[HSE06] tetragonal HfFeIr2Co2Al2 (space group No. 115): calculated band gap = 0.00 eV
[evGW0@PBEsol] cubic MgZnC (space group No. 216), 1/1 SL: calculated band gap = 1.13 eV
[HSE06] orthorhombic BaIrS2 (space group No. 63): calculated band gap = 0.00 eV
[GW (G0W0 from HSE06)] cubic NbIrSi (space group No. 216): calculated band gap = 0.89 eV
[HSE06] tetragonal Mg4CoCu3 (space group No. 123): calculated band gap = 0.00 eV
[HSE06] cubic NbFeCo4 (space group No. 216): calculated band gap = 0.00 eV
[optB88-vdW] trigonal InAl2NP2 (space group No. 156) (remark: doubtful: the gap is so narrow that the bands may be crossed or inverted): calculated band gap = 0.02 eV
[HSE12s] CaTlSCl, atomically thin sheet: calculated band gap = 3.57 eV
[LDA] orthorhombic Cu2GeSTe2 (space group No. 44): calculated band gap = 0.00 eV
[optB88-vdW] rhombohedral Zn2HfSnO6 (space group No. 146), 2/2 SL: calculated band gap = 2.51 eV
[vdW-DF-cx] 1T-VSeS, 1/1 SL: calculated band gap = 0.00 eV
[r²SCAN+D4] ZnCdGa2O5 (space group R3m), 1 + 1 superlattice: calculated band gap = 0.74 eV
[sX-LDA] CsAuS2 (space group P4/mbm): calculated band gap = 1.68 eV
[r²SCAN+rVV10] hexagonal HfZrCS (space group No. 187): calculated band gap = 0.00 eV
[N12-SX] tetragonal Ga4P2AsSb (space group No. 82): calculated band gap = 1.65 eV
[DD-r²SCANH] triclinic SiGeSe2S2 (space group No. 1), 1/1 SL: calculated band gap = 3.54 eV